When hexagonal Si$_3$N$_4$(10$\bar{1}$0) on orthorhombic GdScO$_3$(001) is calculated with r2SCAN+rVV10, the separation work is 2.37 J/m^2, the shortest interatomic distance across the interface is 1.65 Å and the interfacial dipole energy is 2.19 eV.
We ran r2SCAN+rVV10 on Pm-3m HoRh(110) on Fm-3m RbCl(100) (remark: this method failed a lab check: work of separation) and found that its separation work is 0.430 J/m^2.
When the BAs(001)/RuO$_2$ interface is calculated with r²SCAN, the interfacial energy is -3.24 J/m^2.
When a HgI$_2$/Cu$_2$WS$_4$ heterobilayer is calculated with HSE06 with r2SCAN's spin-orbit shift, the theoretical E$_g$(Cu$_2$WS$_4$) is 2.48 eV and the theoretical E$_g$(HgI$_2$) is 2.56 eV.
When P213 CoSi(100) on Fm-3m Ag(100) is calculated with r2SCAN+rVV10, the separation work is 2.19 J/m^2, the shortest interatomic distance across the interface is 2.45 Å and the work function of CoSi minus that of Ag is 0.279 eV.
When a TeO$_2$/MoS$_2$ heterobilayer is calculated with r2SCAN+rVV10 with HSE06 band edges (remark: this method failed a lab check: barrier for holes), the valence band lineup (MoS$_2$ measured from TeO$_2$) is 0.405 eV.
When Sb(0001) on top of orthorhombic perovskite-type CaTiO$_3$(001) is calculated with r2SCAN+rVV10, the interface distance d$_{int}$ is 2.74 Å.
When cubic SrMg(100)/tetragonal Ba$_3$SiO$_5$(112) is calculated with r2SCAN+rVV10 with HSE06 band edges (remark: this method failed a lab check: a barrier's change between two metals on one substrate), the n-type Schottky barrier height is 1.65 eV and the p-type Schottky barrier height is 3.29 eV.